Relaxed structures from a DFT study of C substituting for Si at the coincidence interface of tetragonal WSi2(110) with Ta-terminated WC-type TaN(0001)

They can include metastable forms and reference structures, such as a clean host or a free molecule. Learned potentials proposed many of the starting structures, and made any amorphous part.

A slab (CN27Si47Ta36W24), relaxed in r2SCAN with the first 30 atoms held:
135
Lattice="9.0291 0 0 4.4596 7.8509 0 0 0 35.37" pbc="T T F"
N 3.087 0.066 13.647
N 4.555 2.67 13.633
N 7.56 2.696 13.634
N 5.983 5.327 13.565
N 9.033 5.284 13.633
N 0.057 0.073 13.676
N 6.062 0.069 13.683
N 1.55 2.692 13.656
N 3.017 5.288 13.671
Ta 4.52 4.399 15.024
Ta 7.423 4.5 14.988
Ta 6.052 7.072 15.049
Ta 6.108 1.781 15.085
Ta 9.1 1.89 15.107
Ta 10.508 4.349 15.133
Ta 9.045 6.99 15.101
Ta 3.102 1.817 15.178
Ta 12.052 7.009 15.187
Si 5.632 5.585 17.247
Si 7.836 1.638 17.416
Si 10.167 2.918 17.395
Si 5.564 3.06 17.352
Si 10.132 5.704 17.4
Si 7.736 6.951 17.38
W 1.064 0.369 17.514
W 5.571 0.404 17.495
W 7.966 4.25 17.503
W 3.317 4.338 17.486
Si 3.318 1.665 17.698
Si 12.384 6.914 17.69
C 3.067 0.073 5.31
Ta 3.048 1.797 6.439
Ta 6.033 7.057 6.436
Ta 9.017 7.058 6.439
Ta 6.073 1.822 6.522
Ta 9.053 1.823 6.526
Ta 4.55 4.423 6.509
Ta 7.547 4.411 6.517
Ta 10.543 4.425 6.515
Ta 12.041 7.066 6.516
N 3.06 0.07 7.996
N 6.085 0.076 7.978
N 9.059 0.078 7.979
N 4.56 2.694 7.974
N 7.556 2.684 7.965
N 10.55 2.697 7.979
N 3.02 5.305 7.971
N 6.03 5.285 7.969
N 9.046 5.285 7.974
Ta 6.018 7.048 9.348
Ta 3.046 1.813 9.356
Ta 6.053 1.81 9.363
Ta 9.068 1.812 9.368
Ta 4.531 4.43 9.354
Ta 7.543 4.433 9.353
Ta 10.552 4.43 9.365
Ta 9.03 7.047 9.354
Ta 12.037 7.048 9.37
N 0.044 0.067 10.808
N 3.061 0.074 10.797
N 6.069 0.064 10.809
N 1.542 2.681 10.813
N 4.538 2.677 10.799
N 7.556 2.681 10.798
N 3.016 5.309 10.81
N 6.028 5.309 10.782
N 9.044 5.306 10.797
Ta 3.053 1.81 12.241
Ta 6.062 1.811 12.227
Ta 9.066 1.81 12.241
Ta 4.524 4.433 12.204
Ta 7.534 4.432 12.198
Ta 10.551 4.431 12.241
Ta 9.032 7.042 12.229
Ta 6.014 7.054 12.209
Ta 12.038 7.048 12.255
Si 6.731 1.043 19.739
W 4.484 2.361 19.748
Si 2.207 3.661 19.738
Si 6.736 3.659 19.702
Si 4.467 4.964 19.727
Si 8.974 4.959 19.728
W 6.711 6.264 19.735
Si 8.945 7.578 19.741
Si 2.203 1.024 19.799
W 8.992 2.335 19.751
W 11.206 6.27 19.76
Si 4.454 7.583 19.799
W 1.102 0.38 22.024
W 5.612 0.387 22.012
Si 3.36 1.7 22.028
Si 7.869 1.7 22.017
Si 5.598 3.001 22.033
Si 10.103 2.999 22.018
W 3.335 4.31 22.009
W 7.845 4.308 22.007
Si 5.592 5.617 22.019
Si 10.093 5.617 22.035
Si 7.819 6.916 22.012
Si 12.332 6.922 22.031
Si 2.223 1.036 24.298
Si 6.737 1.037 24.292
W 4.469 2.344 24.285
W 8.984 2.354 24.272
Si 2.206 3.654 24.299
Si 6.726 3.657 24.3
Si 4.453 4.962 24.291
Si 8.96 4.958 24.293
W 6.708 6.265 24.273
W 11.212 6.269 24.267
Si 4.444 7.584 24.311
Si 8.949 7.58 24.299
W 1.076 0.369 26.485
W 5.619 0.378 26.518
W 3.328 4.316 26.518
W 7.842 4.307 26.532
Si 3.334 1.684 26.621
Si 7.873 1.697 26.589
Si 5.58 2.991 26.594
Si 10.126 2.967 26.613
Si 5.588 5.624 26.588
Si 10.086 5.614 26.559
Si 12.346 6.929 26.561
Si 7.804 6.955 26.613
W 4.458 2.338 28.728
W 8.996 2.363 28.735
W 6.721 6.272 28.736
W 11.234 6.282 28.665
Si 6.723 0.995 28.84
Si 6.742 3.668 28.832
Si 4.409 4.971 28.84
Si 8.987 4.974 28.839
Si 4.487 7.61 28.84
Si 2.227 3.722 28.872
Si 9.018 7.565 28.872

A slab (CN27Si47Ta36W24), relaxed in r2SCAN with the first 30 atoms held:
135
Lattice="9.0291 0 0 4.4596 7.8509 0 0 0 35.37" pbc="T T F"
N 3.087 0.066 13.647
N 4.555 2.67 13.633
N 7.56 2.696 13.634
N 5.983 5.327 13.565
N 9.033 5.284 13.633
N 0.057 0.073 13.676
N 6.062 0.069 13.683
N 1.55 2.692 13.656
N 3.017 5.288 13.671
Ta 4.52 4.399 15.024
Ta 7.423 4.5 14.988
Ta 6.052 7.072 15.049
Ta 6.108 1.781 15.085
Ta 9.1 1.89 15.107
Ta 10.508 4.349 15.133
Ta 9.045 6.99 15.101
Ta 3.102 1.817 15.178
Ta 12.052 7.009 15.187
Si 5.632 5.585 17.247
Si 7.836 1.638 17.416
Si 10.167 2.918 17.395
Si 5.564 3.06 17.352
Si 10.132 5.704 17.4
Si 7.736 6.951 17.38
W 1.064 0.369 17.514
W 5.571 0.404 17.495
W 7.966 4.25 17.503
W 3.317 4.338 17.486
Si 3.318 1.665 17.698
Si 12.384 6.914 17.69
Ta 3.047 1.815 6.506
Ta 6.058 1.813 6.505
Ta 9.068 1.814 6.508
Ta 4.533 4.432 6.502
Ta 7.545 4.431 6.5
Ta 10.555 4.432 6.507
Ta 9.032 7.049 6.506
Ta 12.04 7.049 6.509
Ta 6.021 7.05 6.503
N 0.047 0.07 7.973
N 3.06 0.07 7.971
N 6.07 0.068 7.974
N 1.536 2.686 7.975
N 4.545 2.684 7.97
N 7.556 2.684 7.969
N 3.02 5.305 7.973
N 6.031 5.304 7.964
N 9.044 5.304 7.97
Ta 7.542 4.43 9.348
Ta 3.046 1.812 9.363
Ta 6.055 1.812 9.359
Ta 9.066 1.813 9.363
Ta 4.53 4.43 9.351
Ta 10.552 4.43 9.363
Ta 6.018 7.049 9.354
Ta 9.03 7.048 9.361
Ta 12.037 7.048 9.367
N 0.042 0.069 10.807
N 3.061 0.074 10.801
N 6.072 0.065 10.808
N 1.539 2.682 10.812
N 4.541 2.679 10.798
N 7.556 2.681 10.795
N 3.016 5.309 10.805
N 6.028 5.305 10.781
N 9.045 5.303 10.796
Ta 3.053 1.81 12.245
Ta 6.062 1.812 12.227
Ta 9.066 1.811 12.241
Ta 4.524 4.433 12.204
Ta 7.535 4.431 12.198
Ta 10.55 4.431 12.241
Ta 9.032 7.042 12.232
Ta 6.013 7.054 12.212
Ta 12.038 7.048 12.255
Si 6.732 1.043 19.738
W 4.485 2.362 19.749
Si 2.209 3.662 19.737
Si 6.738 3.66 19.701
Si 4.468 4.965 19.725
Si 8.976 4.96 19.728
W 6.712 6.265 19.736
Si 8.947 7.579 19.74
Si 2.204 1.024 19.799
W 8.994 2.336 19.754
W 11.207 6.271 19.762
Si 4.457 7.584 19.8
W 1.105 0.382 22.028
W 5.615 0.386 22.014
Si 3.364 1.7 22.027
Si 7.871 1.702 22.015
Si 5.602 3.001 22.031
Si 10.106 3.001 22.019
W 3.338 4.313 22.011
W 7.85 4.311 22.008
Si 5.594 5.618 22.016
Si 10.096 5.621 22.036
Si 7.822 6.917 22.012
Si 12.332 6.923 22.034
Si 2.228 1.039 24.301
Si 6.742 1.04 24.294
W 8.991 2.349 24.276
W 4.474 2.358 24.279
Si 2.217 3.662 24.297
Si 6.731 3.662 24.292
Si 4.456 4.964 24.293
Si 8.968 4.963 24.296
W 6.708 6.275 24.281
W 11.225 6.267 24.282
Si 4.444 7.583 24.299
Si 8.952 7.582 24.304
W 1.097 0.397 26.522
W 5.605 0.379 26.494
W 7.854 4.301 26.521
Si 3.355 1.68 26.595
Si 7.878 1.701 26.615
Si 5.611 2.989 26.571
Si 10.127 3.011 26.557
W 3.336 4.313 26.555
Si 5.577 5.617 26.58
Si 10.083 5.629 26.594
Si 7.81 6.917 26.606
Si 12.336 6.944 26.573
W 4.593 2.191 28.698
W 9.063 2.391 28.718
W 6.64 6.236 28.718
W 11.138 6.456 28.698
C 5.468 0.3 28.772
Si 6.779 3.678 28.833
Si 4.484 7.621 28.834
Si 2.206 0.97 28.907
Si 2.309 3.715 28.9
Si 4.414 4.941 28.891
Si 8.9 4.981 28.906
Si 7.035 1.214 29.282

A slab (CN27Si47Ta36W24), relaxed in r2SCAN with the first 30 atoms held:
135
Lattice="9.0291 0 0 4.4596 7.8509 0 0 0 35.37" pbc="T T F"
N 3.087 0.066 13.647
N 4.555 2.67 13.633
N 7.56 2.696 13.634
N 5.983 5.327 13.565
N 9.033 5.284 13.633
N 0.057 0.073 13.676
N 6.062 0.069 13.683
N 1.55 2.692 13.656
N 3.017 5.288 13.671
Ta 4.52 4.399 15.024
Ta 7.423 4.5 14.988
Ta 6.052 7.072 15.049
Ta 6.108 1.781 15.085
Ta 9.1 1.89 15.107
Ta 10.508 4.349 15.133
Ta 9.045 6.99 15.101
Ta 3.102 1.817 15.178
Ta 12.052 7.009 15.187
Si 5.632 5.585 17.247
Si 7.836 1.638 17.416
Si 10.167 2.918 17.395
Si 5.564 3.06 17.352
Si 10.132 5.704 17.4
Si 7.736 6.951 17.38
W 1.064 0.369 17.514
W 5.571 0.404 17.495
W 7.966 4.25 17.503
W 3.317 4.338 17.486
Si 3.318 1.665 17.698
Si 12.384 6.914 17.69
Ta 3.047 1.815 6.507
Ta 6.058 1.813 6.505
Ta 9.068 1.814 6.508
Ta 4.533 4.432 6.502
Ta 7.545 4.431 6.5
Ta 10.555 4.432 6.508
Ta 9.032 7.049 6.506
Ta 12.04 7.049 6.509
Ta 6.021 7.05 6.503
N 0.047 0.07 7.974
N 3.06 0.07 7.971
N 6.07 0.068 7.974
N 1.536 2.686 7.975
N 4.545 2.684 7.97
N 7.556 2.684 7.97
N 3.02 5.305 7.973
N 6.031 5.304 7.964
N 9.044 5.304 7.97
Ta 7.542 4.43 9.348
Ta 3.046 1.812 9.363
Ta 6.055 1.812 9.359
Ta 9.066 1.813 9.363
Ta 4.53 4.43 9.352
Ta 10.552 4.43 9.363
Ta 6.018 7.049 9.354
Ta 9.03 7.048 9.361
Ta 12.037 7.048 9.368
N 0.042 0.069 10.807
N 3.061 0.074 10.802
N 6.072 0.065 10.808
N 1.539 2.682 10.812
N 4.541 2.679 10.798
N 7.556 2.681 10.795
N 3.016 5.309 10.805
N 6.028 5.305 10.781
N 9.045 5.303 10.796
Ta 3.053 1.81 12.245
Ta 6.062 1.812 12.227
Ta 9.066 1.811 12.241
Ta 4.524 4.433 12.204
Ta 7.535 4.431 12.198
Ta 10.55 4.431 12.242
Ta 9.032 7.042 12.232
Ta 6.013 7.054 12.212
Ta 12.038 7.048 12.255
Si 6.73 1.04 19.738
Si 2.207 3.659 19.735
Si 6.736 3.657 19.7
Si 4.466 4.962 19.725
Si 8.974 4.957 19.728
W 6.711 6.263 19.738
Si 8.945 7.576 19.74
Si 2.202 1.022 19.799
W 8.992 2.333 19.754
W 4.483 2.359 19.751
W 11.206 6.269 19.763
Si 4.455 7.581 19.799
W 1.102 0.376 22.03
W 5.611 0.381 22.017
Si 3.36 1.696 22.027
Si 7.867 1.696 22.011
Si 5.598 2.997 22.031
Si 10.103 2.997 22.014
W 3.334 4.309 22.011
W 7.845 4.306 22.01
Si 5.592 5.614 22.017
Si 10.093 5.615 22.036
Si 7.818 6.912 22.014
Si 12.329 6.917 22.033
Si 2.224 1.031 24.304
Si 6.736 1.032 24.294
W 4.471 2.344 24.282
W 8.991 2.344 24.266
Si 2.211 3.653 24.289
Si 6.724 3.656 24.291
Si 4.451 4.957 24.292
Si 8.963 4.957 24.299
W 6.705 6.268 24.288
W 11.216 6.264 24.285
Si 4.44 7.574 24.299
Si 8.95 7.576 24.306
W 1.086 0.385 26.525
W 5.617 0.38 26.52
W 3.327 4.302 26.541
W 7.843 4.289 26.524
Si 3.346 1.666 26.599
Si 7.884 1.699 26.551
Si 5.596 2.99 26.575
Si 10.121 3.002 26.553
Si 5.569 5.607 26.581
Si 10.072 5.621 26.598
Si 7.802 6.907 26.623
Si 12.335 6.923 26.577
W 4.554 2.177 28.7
W 9.061 2.384 28.693
W 6.618 6.218 28.726
W 11.113 6.419 28.7
C 5.383 0.244 28.868
Si 2.193 0.956 28.918
Si 6.985 1.177 28.857
Si 2.291 3.7 28.883
Si 6.767 3.674 28.866
Si 4.394 4.923 28.879
Si 8.886 4.968 28.918
Si 4.48 7.603 28.867

A slab (CN27Si47Ta36W24), relaxed in r2SCAN with the first 30 atoms held:
135
Lattice="9.0291 0 0 4.4596 7.8509 0 0 0 35.37" pbc="T T F"
N 3.087 0.066 13.647
N 4.555 2.67 13.633
N 7.56 2.696 13.634
N 5.983 5.327 13.565
N 9.033 5.284 13.633
N 0.057 0.073 13.676
N 6.062 0.069 13.683
N 1.55 2.692 13.656
N 3.017 5.288 13.671
Ta 4.52 4.399 15.024
Ta 7.423 4.5 14.988
Ta 6.052 7.072 15.049
Ta 6.108 1.781 15.085
Ta 9.1 1.89 15.107
Ta 10.508 4.349 15.133
Ta 9.045 6.99 15.101
Ta 3.102 1.817 15.178
Ta 12.052 7.009 15.187
Si 5.632 5.585 17.247
Si 7.836 1.638 17.416
Si 10.167 2.918 17.395
Si 5.564 3.06 17.352
Si 10.132 5.704 17.4
Si 7.736 6.951 17.38
W 1.064 0.369 17.514
W 5.571 0.404 17.495
W 7.966 4.25 17.503
W 3.317 4.338 17.486
Si 3.318 1.665 17.698
Si 12.384 6.914 17.69
C 4.513 6.172 5.449
Ta 3.048 1.814 6.509
Ta 6.057 1.812 6.508
Ta 9.069 1.898 6.535
Ta 4.54 4.383 6.457
Ta 7.62 4.389 6.528
Ta 10.486 4.39 6.535
Ta 9.032 7.048 6.509
Ta 6.065 7.073 6.457
Ta 12.002 7.075 6.465
N 6.042 5.296 7.941
N 0.046 0.082 7.95
N 3.087 0.086 7.965
N 6.04 0.085 7.969
N 4.546 2.65 7.965
N 1.53 2.69 7.988
N 7.562 2.687 7.982
N 3.01 5.299 7.951
N 9.045 5.297 7.983
Ta 4.531 4.43 9.338
Ta 6.018 7.048 9.339
Ta 3.044 1.813 9.37
Ta 6.057 1.812 9.367
Ta 9.066 1.806 9.377
Ta 7.537 4.433 9.362
Ta 10.558 4.433 9.377
Ta 9.029 7.045 9.368
Ta 12.037 7.048 9.353
N 0.042 0.064 10.797
N 3.06 0.072 10.795
N 6.074 0.064 10.802
N 1.54 2.682 10.817
N 4.542 2.681 10.793
N 7.556 2.681 10.801
N 3.021 5.311 10.795
N 6.024 5.307 10.771
N 9.045 5.303 10.801
Ta 3.053 1.81 12.247
Ta 6.062 1.811 12.229
Ta 9.066 1.81 12.245
Ta 4.525 4.433 12.2
Ta 7.534 4.431 12.202
Ta 10.551 4.431 12.245
Ta 9.032 7.042 12.234
Ta 6.013 7.054 12.208
Ta 12.039 7.048 12.252
Si 6.732 1.043 19.739
W 4.485 2.362 19.748
Si 2.208 3.661 19.738
Si 6.737 3.659 19.702
Si 4.468 4.965 19.727
Si 8.975 4.959 19.729
W 6.712 6.265 19.735
Si 8.946 7.578 19.741
Si 2.204 1.025 19.8
W 8.993 2.335 19.751
W 11.206 6.271 19.76
Si 4.455 7.583 19.799
W 1.104 0.381 22.025
W 5.614 0.387 22.012
Si 3.362 1.701 22.029
Si 7.871 1.7 22.017
Si 5.599 3.001 22.033
Si 10.105 2.999 22.019
W 3.337 4.311 22.009
W 7.847 4.309 22.008
Si 5.593 5.618 22.019
Si 10.095 5.618 22.036
Si 7.82 6.916 22.013
Si 12.334 6.922 22.032
Si 2.225 1.036 24.299
Si 6.739 1.038 24.293
W 4.471 2.345 24.285
W 8.986 2.354 24.273
Si 2.208 3.654 24.3
Si 6.728 3.658 24.3
Si 4.455 4.962 24.292
Si 8.963 4.959 24.294
W 6.71 6.266 24.273
W 11.215 6.269 24.267
Si 4.446 7.585 24.311
Si 8.951 7.581 24.299
W 1.078 0.37 26.485
W 5.622 0.379 26.518
W 3.331 4.316 26.519
W 7.844 4.308 26.533
Si 3.337 1.684 26.622
Si 7.876 1.698 26.59
Si 5.583 2.992 26.595
Si 10.128 2.967 26.614
Si 5.59 5.624 26.589
Si 10.088 5.615 26.56
Si 12.348 6.93 26.562
Si 7.807 6.956 26.614
W 4.461 2.339 28.728
W 8.999 2.363 28.737
W 6.723 6.272 28.737
W 11.236 6.282 28.666
Si 6.726 0.995 28.841
Si 6.745 3.668 28.832
Si 4.411 4.972 28.841
Si 8.989 4.975 28.84
Si 4.489 7.611 28.841
Si 2.229 3.722 28.872
Si 9.021 7.566 28.872
